Simulation summary

| Formula | Symmetry | Case | Theory | Calculated minimum direct band gap [eV] |
|---|---|---|---|---|
| Ga3In3Se4Te2 | Cm, No. 8 | freestanding sheet, 1 layer | rev-vdW-DF2 | 1.160 |
| InSe3Y | P21/m, No. 11 | (100) surface plane, 13.9 Å film | r²SCAN | 2.070 |
| Al3As4In | P3m1, No. 156 | (11-20) surface plane, 10.2 Å film | N12-SX | 2.186 |
| SSe3Zn4 | P3m1, No. 156 | (11-20) surface plane, 7.9 Å film | r²SCAN | 2.817 |